* C₂SiTa [P6₃mc], neutral antisite silicon on the tantalum sublattice, 32-atom supercell, referenced to the pure elements: PET-MAD-S 1.6 (machine-learned potential) defect formation energy -0.1 eV
* Al2SSe, sheet: PBEsol+D3(BJ) calculated Eg 2.0 eV
* scandium orthotantalate (ScTaO₄) [Cmmm], (1 0 0) slab, 10.1 Å thick layer: PBE ionization potential (IP) 6.3 eV
* ordered Sc₀.₂₅Ga₀.₂₅Al₀.₅N [Pm], cadmium-on-aluminum substitution (site 2 of 2), substituted fraction x = 1/8: mBJ M_tot per cell 1 μ_B, largest on-site spin moment 0.370 μ_B
* CoMoSi [F4̄3m], (1 1 0) slab, 9.8 Å thick layer: PBEsol largest on-site spin moment 0.000 μ_B
* zinc-blende CdS [F-43m], (110) surface, 6.2 Å film: PBE+D3 calculated minimum direct band gap 1.917 eV; vs experiment: bulk CdS (sphalerite, F-43m): band gap 2.42 eV (298 K)
* InGaS2 [R3m], sheet, 1 layer: PBE+D3(BJ) electron band mass 0.22 m₀
* Ba2TiHfO6 [Fm-3m]: RPBE (remark: doubtful: it includes the strain energy of another functional's geometry) E_f -3.0 eV atom⁻¹